formula; symmetry; functional; volume [Å³/atom]
rhombohedral Cd5S3Se2; R3m, no. 160; Stillinger-Weber (force field); 26
monoclinic GeSnO4; P21/c, no. 14; SevenNet-0+D3(BJ) (machine-learned potential); 11
CuAu-ordered InGaSb2; -; PET-OMat-S (machine-learned potential); 33
NbWSe4; Pm; GFN1-xTB (tight binding); 18
tetragonal CSi3O8; P-4, no. 81; SevenNet-0 (machine-learned potential); 13
trigonal TaNbAsP; P3m1, no. 156; MACE-MPA-0 (machine-learned potential); 16
rhombohedral GaAlNAs; R3m, no. 160; PET-OMAD-S (machine-learned potential); 16
CaPbHf2O6; I-42m; SevenNet-l3i5+D3(BJ) (machine-learned potential); 13